First-principles data

ωB97M-V//ωB97X-D3(BJ) gives gaseous TaCl5(NHMe2) (name: pentachloro(dimethylamine)tantalum) a cation total energy change from the neutral's equilibrium geometry to its own (a weakly bound complex of fragments) of -1.49 eV and a ΔE_relax (anion, neutral geometry → anion geometry) of -0.31 eV.
ωB97M-V//ωB97X-D3(BJ) predicts that gaseous AlHPh (name: hydrido(phenyl)aluminium) has an energy of the relaxed cation relative to the cation at the neutral geometry of -0.87 eV and a ΔE_relax (anion, neutral geometry → anion geometry) of -0.39 eV.
ωB97M-V//ωB97X-D3(BJ) predicts that gaseous NbFCl (name: chlorofluoroniobium) has an energy of the relaxed cation relative to the cation at the neutral geometry of -0.15 eV.
ωB97M-V//ωB97X-D3(BJ) predicts that gaseous PH2(OSiMe3) (name: (trimethylsiloxy)phosphine) has an energy of the relaxed cation relative to the cation at the neutral geometry of -1.09 eV.
ωB97M-V//ωB97X-D3(BJ) gives gaseous NbF2Cl (name: chlorodifluoroniobium) an energy of the relaxed cation relative to the cation at the neutral geometry of -0.32 eV.
ωB97M-V//ωB97X-D3(BJ) gives gaseous Mg(NCO)2 (name: bis(isocyanato)magnesium) an energy of the relaxed cation relative to the cation at the neutral geometry of -0.14 eV and a ΔE_relax (anion, neutral geometry → anion geometry) of -0.66 eV.
ωB97M-V//ωB97X-D3(BJ) predicts that gaseous TaCl (name: tantalum monochloride) (remark: a ground state's spin is unsure) has an energy of the relaxed cation relative to the cation at the neutral geometry of -0.08 eV and a ΔE_relax (anion, neutral geometry → anion geometry) of -0.11 eV.
ωB97M-V//ωB97X-D3(BJ) predicts that gaseous SnH3(vinyl) (name: trihydrido(vinyl)tin) has a cation relaxation energy (E_rearranged − E_neutral geometry) of -2.50 eV.
ωB97M-V//ωB97X-D3(BJ) predicts that gaseous CHBrI (name: bromoiodomethyl radical) has an energy of the relaxed cation relative to the cation at the neutral geometry of -0.18 eV and a ΔE_relax (anion, neutral geometry → anion geometry) of -0.97 eV.
ωB97M-V//ωB97X-D3(BJ) gives gaseous TeBr(NH2) (name: amidobromotellurium) an energy of the relaxed cation relative to the cation at the neutral geometry of -0.21 eV and a ΔE_relax (anion, neutral geometry → anion geometry) of -1.21 eV.
ωB97M-V//ωB97X-D3(BJ) gives gaseous CF3C≡CF (name: tetrafluoropropyne) an energy of the relaxed cation relative to the cation at the neutral geometry of -0.39 eV.
ωB97M-V//ωB97X-D3(BJ) predicts that gaseous Hf(OMe)4(AsH3) (name: (arsine)tetramethoxohafnium) has a cation relaxation energy (E_rearranged − E_neutral geometry) of -2.16 eV.
ωB97M-V//ωB97X-D3(BJ) predicts that gaseous SbH2(OiPr) (name: dihydrido(isopropoxo)antimony) (remark: the ion is at best metastable) has an energy of the relaxed cation relative to the cation at the neutral geometry of -0.92 eV.
ωB97M-V//ωB97X-D3(BJ) predicts that gaseous SnMe2(OMe) (name: methoxodimethyltin) has an energy of the relaxed cation relative to the cation at the neutral geometry of -1.02 eV and a ΔE_relax (anion, neutral geometry → anion geometry) of -0.60 eV.
ωB97M-V//ωB97X-D3(BJ) gives gaseous B2(OH)4 (name: tetrahydroxydiboron) (remark: the ion is at best metastable) an energy of the relaxed cation relative to the cation at the neutral geometry of -1.27 eV.
ωB97M-V//ωB97X-D3(BJ) predicts that gaseous InMe(NH2)2 (name: diamido(methyl)indium) (remark: a structure keeps a stray imaginary mode) has an energy of the relaxed cation relative to the cation at the neutral geometry of -0.58 eV.
ωB97M-V//ωB97X-D3(BJ) predicts that gaseous AuCl(CO) (name: carbonylchlorogold) has an energy of the relaxed cation relative to the cation at the neutral geometry of -0.06 eV and a ΔE_relax (anion, neutral geometry → anion geometry) of -0.40 eV.
ωB97M-V//ωB97X-D3(BJ) gives gaseous MoF5(NCO) (name: pentafluoro(isocyanato)molybdenum) an energy of the relaxed cation relative to the cation at the neutral geometry of -1.14 eV.
ωB97M-V//ωB97X-D3(BJ) gives gaseous ZrCl3(O2CH) (name: trichloro(formato)zirconium) an energy of the relaxed cation relative to the cation at the neutral geometry of -0.99 eV and a ΔE_relax (anion, neutral geometry → anion geometry) of -0.46 eV.
ωB97M-V//ωB97X-D3(BJ) gives gaseous CCl2Br2 (name: dibromodichloromethane) (remark: the ion is at best metastable) a cation relaxation energy (E_rearranged − E_neutral geometry) of -0.45 eV.
ωB97M-V//ωB97X-D3(BJ) gives gaseous IrOF (name: fluorooxoiridium) an energy of the relaxed cation relative to the cation at the neutral geometry of -0.06 eV and a ΔE_relax (anion, neutral geometry → anion geometry) of -0.27 eV.
ωB97M-V//ωB97X-D3(BJ) gives gaseous NbI5 (name: niobium pentaiodide) a cation relaxation energy (E_rearranged − E_neutral geometry) of -0.81 eV and a ΔE_relax (anion, neutral geometry → anion geometry) of -0.30 eV.
ωB97M-V//ωB97X-D3(BJ) gives gaseous Ta(NtBu)F3 (name: (tert-butylimido)trifluorotantalum) an energy of the relaxed cation relative to the cation at the neutral geometry of -0.57 eV.
ωB97M-V//ωB97X-D3(BJ) gives gaseous InBr3(CO) (name: tribromo(carbonyl)indium) an energy of the relaxed cation relative to the cation at the neutral geometry of -0.83 eV and an E_anion(relaxed, weakly bound fragments) − E_anion(neutral geometry) of -1.45 eV.